DFT results

compound, space group, case, functional, remark, result
α-cristobalite SiO2(101) slab bearing 4.9 single silanols (≡Si-OH) per square nanometer of surface, -, "band of the O-H stretch of OH bonded to Hf (the higher in wavenumber of 2 such; one mode per cell) at the reacting site before the step O-HfCl(OH)2* + H2O → O-Hf(OH)3* + HCl (earlier: HfCl4 binds at O-H and loses Cl as HCl, then H2O replaces the grafted group's Cl with OH, releasing HCl (twice)), 1.6 nm² cell", DFT (PBEsol), "not checked against measurements; rough, from few k-points", "infrared intensity per cell, sum of the two in-plane polarizations 160 km/mol"
HCOOH(ads) → CHOH(ads) + O(ads) on Me-amd-precovered (2.5 nm⁻²) Ir(111), -, "1.61 nm² cell, Me-amd: N,N'-dimethylacetamidinate", r2SCAN+rVV10//rev-vdW-DF2, the same calculation in rev-vdW-DF2 missed its lab check on clean surfaces' barriers; it binds differently on the clean surface; the clean surface's cell may differ in width, ΔE_TS relative to the clean surface (gas-phase reference for both) -0.06 eV
an O vacancy near the interface of SiO2 on the polar faces of 4H-SiC (model 3), -, "1.9 Å into the amorphous SiO2 from interface 1, the Si face, (0001), of 4H-SiC against SiO2, total charge 0, reaction: Si-Si + H2 → Si-H + H-Si", HISS, one path at one site in one model; the reactants have a lower arrangement; not checked against measurements, barrier for the forward reaction 1.92 eV; E_FS − E_IS -1.02 eV
"stack of α-In2Se3-type In2S3 (fourfold side down), α-In2Se3-type In2S3 (fourfold side up) and α-In2Se3-type In2S3 (fourfold side up) (bottom to top) in AbBcA BaCcB CbAaC stacking", -, "sites lettered from the bottom, anions in capitals", rev-vdW-DF2, "not checked against measurements; rough, as the gap is nearly or fully closed; this method probably binds layers somewhat too strongly", per-interface interlayer cohesive energy 16.52 meV/Å²
Cu, Fm-3m, "cleavage through a sheet of P on Cu sites in the (100) plane, 3.92 P per nm² or 1 per 4 primitive cells of the plane, neutral cell, cut between atomic planes 1.79 Å apart", PBEsol on rescaled r2SCAN geometries, the same calculation in r2SCAN missed its lab check, "change in relaxed ideal work of fracture per P atom (energy at the new surface minus that in the bulk, negative if embrittling) -0.74 eV; relative change in relaxed work of separation with respect to the pure crystal -12.8 %"
ordered AlSb0.125As0.875, F-43m, "Ta on the Al site (TaAl), an ordered alloy, on the 16e site with 4 As neighbours at a mean 2.48 Å", HSE06 hybrid DFT, -, "0–0 transition energy for electron capture starting from charge state +1 0.95 eV; relaxation energy for electron capture in charge state +1 0.12 eV; avg. phonon energy (e⁻ capture at q = +1) 38 meV; S (Huang–Rhys, lower bound) for e⁻ capture at q = +1 3.2; classical electron capture barrier for charge state +1 1.43 eV; peak emission energy E_em for electron capture at charge +1 (if radiative) 0.83 eV"
amorphous oxide of Ga and Zn in the atomic ratio 2:1, -, "O atom (bonded to 1 Ga and 2 Zn; 1.95 Å from the defect) at interstitial H (charge +1; as a hydroxyl; nearest metals Zn at 2.4 Å, Zn at 2.5 Å, Ga at 2.6 Å, Zn at 2.7 Å and Ga at 3.0 Å)", r2SCAN meta-GGA, "not checked against measurements; a learned potential made the glass; includes a lasting rearrangement of the glass; without the cell's charged background, about 0.2 eV higher per unit of positive charge; with the core hole its sign may differ", "ΔE_B(O 1s, initial state) with respect to the pristine-film O average -0.51 eV; initial-state chemical shift of the O 1s XPS binding energy from the same atom's defect-free value 0.05 eV"
monoclinic HfO2, P21/c, "Ba on Hf's site next to W on Hf's site, charge -2, spin 1, about C1 symmetry, nucleus: O with 1 W at 1.97 Å, 1 Hf at 2.01 Å and 1 Ba at 2.56 Å, 1.97 Å from the atom with the most spin", HSE06 hybrid DFT, -, ¹⁷O hyperfine coupling (A_xx + A_yy + A_zz)/3 0.97 MHz; anisotropic ¹⁷O hyperfine coupling constant b (A∥ = a + 2b) -2.84 MHz; oxygen-17 quadrupole coupling constant (QCC) -3.18 MHz; asymmetry of the EFG tensor 0.55; N↑ − N↓ in the atom's Voronoi cell 0.068 electrons; p-orbital spin population in the atom's PAW sphere 0.017 electrons
Pt(CH3)2(CO)2 adsorbed on Pt(111), -, -, RPBE//rev-vdW-DF2, the same calculation in rev-vdW-DF2 missed its lab check on binding energies, "ΔG_ads (harmonic approximation, 200 °C, 10 Pa) 0.33 eV; ΔG_ads (harmonic approximation, 300 °C, 10 Pa) 0.61 eV; ΔG_ads (harmonic approximation, 400 °C, 10 Pa) 0.90 eV"
N_O near the a-SiO2/a-InGaZnO4 interface, -, "5.5 Å into the amorphous SiO2 from interface 1, at a site bonded to 2 Si", TASK, one site in one model; includes a wider rearrangement of the stack; not converged with the cell's size; an unsure charge correction; the same calculation in HSE06 missed its lab check, "spacing of the (q/q−1) and (q+1/q) charge transition levels, U_eff = ε(q/q−1) − ε(q+1/q), at q = +4 -0.48 eV; spacing of the (q/q−1) and (q+1/q) charge transition levels, U_eff = ε(q/q−1) − ε(q+1/q), at q = +3 1.23 eV; spacing of the (q/q−1) and (q+1/q) charge transition levels, U_eff = ε(q/q−1) − ε(q+1/q), at q = +2 0.03 eV"
β-phase Si3N4(0001) at coverages of 6.0 NH2 nm⁻² and 6.0 NH nm⁻², -, "reaction N-SiH(NMe2)2* + N → N-Si(NMe2)2* + NH (hydrogen abstraction by a radical; following N-H* + SiH(NMe2)3 → N-SiH(NMe2)2* + HNMe2; the grafted Si is bonded to one NH of the surface), 1.50 nm² cell", r2SCAN+rVV10, -, "ΔE_ZPE for the forward barrier from the adsorbed state -0.12 eV; ZPE contribution to the barrier height measured from the separated reactants -0.11 eV; ΔE_ZPE of reaction, separated products minus separated reactants -0.05 eV"
c-In2O3, -, "Au on the In site (AuIn), on the In site with 6 O neighbours at a mean 2.18 Å, net spin 0 μB at charge +2 and 1 μB at charge +1", DD-r2SCAN, one charge is never the lowest (negative U); such values missed their lab check, "vertical transition energy for radiative electron capture, initial charge state +2 0.37 eV; vertical absorption energy for exciting an electron from the defect at charge +1 to the conduction band 3.09 eV"
the gas-phase ligand exchange SnCl4 + BBr3 → SnBrCl3 + BBr2Cl, -, -, ωB97X-D3(BJ), -, "length of the new tin–bromine bond in the first reaction product 2.41 Å; Mayer bond order of the new Sn-Br bond in the first product 1.06; q_Sn (Hirshfeld, product 1) 0.53 e; interatomic distance R(B-Cl) of the newly created bond in the second product 1.73 Å; Mayer bond order of the new B-Cl bond in the second product 1.36; Hirshfeld partial charge q(B) in the second product 0.11 e"
clean wz-ZnO(10-10) surface, -, "F atom (in F5W; bonded to W; F-W 1.83 Å; one of 3 alike) of the adsorbed product of the step WF6 → WF5* + F*, coverage 0.75 per nm²", r2SCAN ΔSCF on r2SCAN+rVV10 geometries, "not checked against measurements; the product may have lower forms; less sure, as electrons probably drifted into a level that the hole pulls down", F 1s binding energy shift relative to F bonded to W in gas-phase WF6 -2.40 eV; final-state effect on the F 1s core-electron binding energy shift from F bonded to W in gaseous WF6 -1.69 eV
Si2N2O, Cmc21, "P on Si's site, net spin 0 μB at charge +1 and 1 μB at charge 0", HISS, one charge is never the lowest (negative U); from an extrapolated curve; such values missed their lab check, "E(q = 0, R_eq of q = +1) − E(q = 0, R_eq of q = 0) 2.54 eV; S_HR in charge state 0, from the geometry of charge state +1 46"
conversion of adsorbed NH3 to adsorbed NH2 plus adsorbed hydrogen on Ru(10-15) covered beforehand by 1.2 DMBD per nm², -, "1.69 nm² cell, dmbd: 2,3-dimethylbutadiene", r2SCAN+rVV10//rev-vdW-DF2, the same calculation in rev-vdW-DF2 missed its lab check on clean surfaces' barriers, "intrinsic activation energy of the surface step, from the adsorbed reactant 0.75 eV; E_a,rev (from separately adsorbed products) 1.55 eV"